- wurtzite GaN (P63mc), Sc on Ga's site next to interstitial N, charge +1, spin 1, about Cs symmetry, nucleus: Ga with 4 N at 1.90 to 1.98 Å, 2.71 Å from the atom with the most spin, mean of 2 alike: DD-PBE0 on HSE06 geometries (remark: the isotropic part lacks core polarization) ⁶⁹Ga isotropic hyperfine coupling 57.1 MHz, dipolar hyperfine coupling T(⁶⁹Ga) (A∥ = A_iso + 2T) 11.9 MHz
- beta-Ga2O3 (C2/m), Be on Ga's site next to a vacancy of Ga, charge -1, spin 1/2, on the Ga site with 4 O at a mean 1.84 Å and the Ga site with 6 O at a mean 2.00 Å, about C1 symmetry, nucleus: Ga with 5 O at 1.87 to 1.99 Å, part of the defect, 3.3 Å from the atom with the most spin: PBEsol on HSE06 geometries (remark: this charge is never the stable one; the ground state is unsure; the isotropic part lacks core polarization) ⁶⁹Ga isotropic hyperfine coupling -6.45 MHz, dipolar hyperfine coupling T(⁶⁹Ga) (A∥ = A_iso + 2T) 0.27 MHz